1. iridium triarsenide (space group Im3̄, no. 204): DFT (r2SCAN) V_zz(As) -14.2 ×10²¹ V/m², As quadrupolar asymmetry parameter η_Q 0.67, absolute value of eQV_zz/h at the arsenic nucleus 107 MHz, position of the highest-frequency peak in the arsenic NQR spectrum 57.4 MHz
2. Er5Ni2Te2 (space group Cmcm): DFT (r2SCAN) V_zz(Te) 4.48 ×10²¹ V/m², Te quadrupolar asymmetry parameter η_Q 0.24
3. Y₂TaB₆ (space group P6/mmm, no. 191): DFT (r2SCAN) V_zz(Y) -0.15 ×10²¹ V/m², Y quadrupolar asymmetry parameter η_Q 0.00, V_zz(Ta) 15.3 ×10²¹ V/m², Ta quadrupolar asymmetry parameter η_Q 0.00, absolute value of eQV_zz/h at the tantalum nucleus 1170 MHz, position of the highest-frequency peak in the tantalum NQR spectrum 251 MHz
4. LiBaLaS₃ (space group Pnma, no. 62): r2SCAN+rVV10 V_zz(Li) 0.109 ×10²¹ V/m², Li quadrupolar asymmetry parameter η_Q 0.32, absolute value of eQV_zz/h at the lithium nucleus 0.106 MHz, position of the highest-frequency peak in the lithium NQR spectrum 0.054 MHz, V_zz(Ba) 2.64 ×10²¹ V/m², Ba quadrupolar asymmetry parameter η_Q 0.00
5. Tl₃CaPu₂Te₆ (space group C2/m, no. 12): r2SCAN+rVV10 V_zz(Ca) 0.36 ×10²¹ V/m², Ca quadrupolar asymmetry parameter η_Q 0.31, absolute value of eQV_zz/h at the calcium nucleus 0.352 MHz, position of the highest-frequency peak in the calcium NQR spectrum 0.075 MHz
6. TlGd(SeO₄)₂ (space group P3̄m1, no. 164): DFT (r2SCAN) V_zz(Se) -7.22 ×10²¹ V/m², Se quadrupolar asymmetry parameter η_Q 0.00
7. CaLa₂Y₆ (space group P1̄, no. 2): DFT (r2SCAN) V_zz(Ca) 0.80 ×10²¹ V/m², Ca quadrupolar asymmetry parameter η_Q 0.59, absolute value of eQV_zz/h at the calcium nucleus 0.786 MHz, position of the highest-frequency peak in the calcium NQR spectrum 0.162 MHz
8. C₁₅H₁₉NO₂ (space group P1̄, no. 2): r2SCAN+rVV10 V_zz(N) -7.93 ×10²¹ V/m², N quadrupolar asymmetry parameter η_Q 0.13, absolute value of eQV_zz/h at the nitrogen nucleus 3.92 MHz, position of the highest-frequency peak in the nitrogen NQR spectrum 3.06 MHz
9. Sr₃Zn₂O₄Cl₂ (space group I4/mmm, no. 139): DFT (r2SCAN) V_zz(Zn) 16.4 ×10²¹ V/m², Zn quadrupolar asymmetry parameter η_Q 0.00, absolute value of eQV_zz/h at the zinc nucleus 48.5 MHz, position of the highest-frequency peak in the zinc NQR spectrum 14.6 MHz, V_zz(O) 6.84 ×10²¹ V/m², O quadrupolar asymmetry parameter η_Q 0.65
10. Rb₂AgPuCl₆ (space group I4/m, no. 87): r2SCAN+U V_zz(Rb) -2.80 ×10²¹ V/m², Rb quadrupolar asymmetry parameter η_Q 0.00, absolute value of eQV_zz/h at the rubidium nucleus 9.04 MHz, position of the highest-frequency peak in the rubidium NQR spectrum 4.52 MHz, V_zz(Ag) 1.59 ×10²¹ V/m², Ag quadrupolar asymmetry parameter η_Q 0.00
11. Ca₃Ni₆Si₂ (space group Im3̄m, no. 229): DFT (r2SCAN) V_zz(Ca) 4.26 ×10²¹ V/m², Ca quadrupolar asymmetry parameter η_Q 0.00, absolute value of eQV_zz/h at the calcium nucleus 4.20 MHz, position of the highest-frequency peak in the calcium NQR spectrum 0.901 MHz, V_zz(Ni) -3.07 ×10²¹ V/m², Ni quadrupolar asymmetry parameter η_Q 0.37
12. BaSr4Mg (space group P4/mmm): DFT (r2SCAN) V_zz(Ba) -4.37 ×10²¹ V/m², Ba quadrupolar asymmetry parameter η_Q 0.00, absolute value of eQV_zz/h at the barium nucleus 24.9 MHz, position of the highest-frequency peak in the barium NQR spectrum 12.5 MHz, V_zz(Mg) 0.20 ×10²¹ V/m², Mg quadrupolar asymmetry parameter η_Q 0.00
13. Sc₂MgAg₃ (space group P4/mmm, no. 123): DFT (r2SCAN) V_zz(Sc) -0.28 ×10²¹ V/m², Sc quadrupolar asymmetry parameter η_Q 0.00, absolute value of eQV_zz/h at the scandium nucleus 1.48 MHz, position of the highest-frequency peak in the scandium NQR spectrum 0.316 MHz, V_zz(Mg) -0.35 ×10²¹ V/m², Mg quadrupolar asymmetry parameter η_Q 0.00
14. Mg3Rh3CuZn2 (space group P-62m): DFT (r2SCAN) V_zz(Cu) 4.54 ×10²¹ V/m², Cu quadrupolar asymmetry parameter η_Q 0.00, absolute value of eQV_zz/h at the copper nucleus 24.2 MHz, position of the highest-frequency peak in the copper NQR spectrum 12.1 MHz, V_zz(Zn) 1.70 ×10²¹ V/m², Zn quadrupolar asymmetry parameter η_Q 0.00
15. Rb₃TiF₈ (space group Cmcm, no. 63): DFT (r2SCAN) V_zz(Ti) 0.90 ×10²¹ V/m², Ti quadrupolar asymmetry parameter η_Q 0.25, absolute value of eQV_zz/h at the titanium nucleus 5.39 MHz, position of the highest-frequency peak in the titanium NQR spectrum 1.15 MHz
16. BaSnTe₂ (space group P4/mmm, no. 123): r2SCAN+rVV10 V_zz(Ba) 0.81 ×10²¹ V/m², Ba quadrupolar asymmetry parameter η_Q 0.00, absolute value of eQV_zz/h at the barium nucleus 4.60 MHz, position of the highest-frequency peak in the barium NQR spectrum 2.30 MHz, V_zz(Sn) 0.55 ×10²¹ V/m², Sn quadrupolar asymmetry parameter η_Q 0.00
17. Ra₅GeBr₅ (space group C2/m, no. 12): r2SCAN+rVV10 V_zz(Ge) -2.31 ×10²¹ V/m², Ge quadrupolar asymmetry parameter η_Q 0.99, absolute value of eQV_zz/h at the germanium nucleus 10.9 MHz, position of the highest-frequency peak in the germanium NQR spectrum 1.67 MHz
18. Sr₂NiAs₃ (space group Fmmm, no. 69): DFT (r2SCAN) V_zz(Ni) 4.41 ×10²¹ V/m², Ni quadrupolar asymmetry parameter η_Q 0.42, absolute value of eQV_zz/h at the nickel nucleus 17.3 MHz, position of the highest-frequency peak in the nickel NQR spectrum 8.89 MHz
19. Na2PbCl6 (space group R-3): r2SCAN+rVV10 V_zz(Na) 0.24 ×10²¹ V/m², Na quadrupolar asymmetry parameter η_Q 0.00, absolute value of eQV_zz/h at the sodium nucleus 0.603 MHz, position of the highest-frequency peak in the sodium NQR spectrum 0.302 MHz, V_zz(Pb) 2.73 ×10²¹ V/m², Pb quadrupolar asymmetry parameter η_Q 0.00
20. PtSnSb (space group P2/m, no. 10): DFT (r2SCAN) V_zz(Sn) -9.48 ×10²¹ V/m², Sn quadrupolar asymmetry parameter η_Q 0.07, V_zz(Sb) 10.1 ×10²¹ V/m², Sb quadrupolar asymmetry parameter η_Q 0.39, absolute value of eQV_zz/h at the antimony nucleus 133 MHz, position of the highest-frequency peak in the antimony NQR spectrum 38.8 MHz
21. Na₂YScS₄ (space group P2/m, no. 10): DFT (r2SCAN) V_zz(Y) 1.83 ×10²¹ V/m², Y quadrupolar asymmetry parameter η_Q 0.57, V_zz(Sc) 0.54 ×10²¹ V/m², Sc quadrupolar asymmetry parameter η_Q 0.19, absolute value of eQV_zz/h at the scandium nucleus 2.88 MHz, position of the highest-frequency peak in the scandium NQR spectrum 0.616 MHz
22. NZP-type SrZr₄(PO₄)₆: DFT (r2SCAN) V_zz(Sr) -11.8 ×10²¹ V/m², Sr quadrupolar asymmetry parameter η_Q 0.00, absolute value of eQV_zz/h at the strontium nucleus 86.9 MHz, position of the highest-frequency peak in the strontium NQR spectrum 14.5 MHz, V_zz(P) 0.81 ×10²¹ V/m², P quadrupolar asymmetry parameter η_Q 0.78
23. Ce2Ru2Pb (space group Cmmm): DFT (r2SCAN) V_zz(Ru) -16.1 ×10²¹ V/m², Ru quadrupolar asymmetry parameter η_Q 0.32, absolute value of eQV_zz/h at the ruthenium nucleus 179 MHz, position of the highest-frequency peak in the ruthenium NQR spectrum 52.5 MHz, V_zz(Pb) -48.9 ×10²¹ V/m², Pb quadrupolar asymmetry parameter η_Q 0.07
24. Sr₄AsSe₂Cl (space group I4/mmm, no. 139): r2SCAN+rVV10 V_zz(As) -3.84 ×10²¹ V/m², As quadrupolar asymmetry parameter η_Q 0.00, absolute value of eQV_zz/h at the arsenic nucleus 28.9 MHz, position of the highest-frequency peak in the arsenic NQR spectrum 14.5 MHz, V_zz(Se) 1.20 ×10²¹ V/m², Se quadrupolar asymmetry parameter η_Q 0.00